one Pt atom on free-standing monolayer h-BN with a single B vacancy whose 3 rim atoms are replaced by O, at the transition state for passing through
functional: r2SCAN+rVV10
deformation energy of the sheet: 5.25 eV

Cu on free-standing pristine 1L h-BN under +4% biaxial strain (tensile), at the highest point of the minimum-energy path through the sheet
functional: r2SCAN+rVV10
deformation energy of the sheet: 7.81 eV

one chromium atom on an unsupported 1H-MoTe2 monolayer with a pair of tellurium vacancies stacked directly above one another in the two faces, at the highest point of the minimum-energy path through the sheet
functional: r2SCAN+rVV10
deformation energy of the sheet: 2.17 eV

Cr (single atom) / free-standing 1L h-BN with divacancy, at the highest point of the minimum-energy path through the sheet
functional: r2SCAN+rVV10
deformation energy of the sheet: 0.96 eV

one Na atom on free-standing monolayer 1H-MoS2 with O substituting both S atoms of one column, at the highest point of the minimum-energy path through the sheet
functional: r2SCAN+rVV10
deformation energy of the sheet: 6.57 eV

one He atom on free-standing pristine monolayer InSe, at the transition state for passing through
functional: r2SCAN+rVV10
sheet deformation energy: 0.17 eV
total magnetic moment: 0.00 Bohr magnetons

one Cs atom on free-standing pristine monolayer 1T-PtSe2, at the transition state for passing through
functional: r2SCAN+rVV10
deformation energy of the sheet: 6.91 eV

Rh (single atom) / free-standing 1L h-BN with divacancy, at the highest point of the minimum-energy path through the sheet
functional: r2SCAN+rVV10
deformation energy of the sheet: 1.28 eV

individual Zr atom on a substrate-free, vacancy-free h-BN single layer, at the highest point of the minimum-energy path through the sheet
functional: r2SCAN+rVV10
deformation energy of the sheet: 13.29 eV

one cesium atom on an unsupported, defect-free monolayer of 1H-MoTe2, at the highest point of the minimum-energy path through the sheet
functional: r2SCAN+rVV10
deformation energy of the sheet: 6.04 eV

lone tantalum atom on a free-standing one-layer 1T-PtS2 membrane with one missing S atom in the top face, at the highest point of the minimum-energy path through the sheet
functional: r2SCAN+rVV10
deformation energy of the sheet: 1.45 eV

single Ag atom on freestanding 1T-SnS2 monolayer with two S vacancies at nearest sites on opposite faces, at the highest point of the minimum-energy path through the sheet
functional: r2SCAN+rVV10
deformation energy of the sheet: 1.87 eV

Cr adatom on free-standing graphene with a F-passivated six-atom pore (one ring missing), one F on each of the 6 rim atoms, at the highest point of the minimum-energy path through the sheet
functional: r2SCAN+rVV10
deformation energy of the sheet: 2.04 eV

one Mg atom on free-standing monolayer h-BN with a six-atom hole (one ring) whose 6 rim atoms each carry one H, at the transition state for passing through
functional: r2SCAN+rVV10
deformation energy of the sheet: 1.84 eV

one Na atom on free-standing pristine monolayer h-BN, at 6% biaxial tension, at the transition state for passing through
functional: r2SCAN+rVV10
deformation energy of the sheet: 8.95 eV

lone chromium atom on a free-standing one-layer 1T-SnS2 membrane with one missing S atom in the top face, at the highest point of the minimum-energy path through the sheet
functional: r2SCAN+rVV10
deformation energy of the sheet: 2.98 eV

one V atom on free-standing monolayer 1H-MoS2 with two neighbouring S vacancies in the upper face, at the transition state for passing through
functional: r2SCAN+rVV10
deformation energy of the sheet: 3.27 eV

Ti single atom on pristine 1T-phase HfS2 monolayer, free-standing, at the highest point of the minimum-energy path through the sheet
functional: r2SCAN+rVV10
deformation energy of the sheet: 4.14 eV

Zr single atom on pristine 1T-phase PtS2 monolayer, free-standing, at the highest point of the minimum-energy path through the sheet
functional: r2SCAN+rVV10
deformation energy of the sheet: 7.65 eV

Sr single atom on pristine 1T-phase PtSe2 monolayer, free-standing, at the highest point of the minimum-energy path through the sheet
functional: r2SCAN+rVV10
deformation energy of the sheet: 6.71 eV

one titanium atom on an unsupported, defect-free monolayer of 1H-TaS2, at the highest point of the minimum-energy path through the sheet
functional: rev-vdW-DF2
deformation energy of the sheet: 5.33 eV

single Zr atom on suspended single-layer 1H-NbS2 with one V_S in the top face, at the highest point of the minimum-energy path through the sheet
functional: rev-vdW-DF2
deformation energy of the sheet: 3.45 eV

one Ni atom on a free-standing 1H-MoS2 sheet with an isolated Mo vacancy, at the highest point of the minimum-energy path through the sheet
functional: r2SCAN+rVV10
deformation energy of the sheet: 0.33 eV

one Ne atom on free-standing graphene with a six-atom hole (one ring) whose 6 rim atoms are replaced by O, at the transition state for passing through
functional: r2SCAN+rVV10
sheet deformation energy: 0.00 eV
total magnetic moment: 0.00 Bohr magnetons